Calculated properties

## SrYIr4 (No. 216)
PBEsol+SOC results
near-Fermi-level density of states (DOS, window half-width ≈ 0.4 eV): 0.824 states/eV per atom

## ZrNbGe2Sb2 (No. 99), neutral Zr-on-Ge antisite defect, 24-atom supercell
rev-vdW-DF2 results
near-Fermi-level density of states (DOS, window half-width ≈ 0.4 eV): 0.415 states/eV per atom

## Sc3RhZn8 (No. 8), neutral Sc vacancy (next to 3 Rh, 1 Sc and 12 Zn), 36-atom supercell
LDA results
near-Fermi-level density of states (DOS, window half-width ≈ 0.4 eV): 0.564 states/eV per atom

## Ag4Ga3 (Cm)
r²SCAN results
near-Fermi-level density of states (DOS, window half-width ≈ 0.4 eV): 0.280 states/eV per atom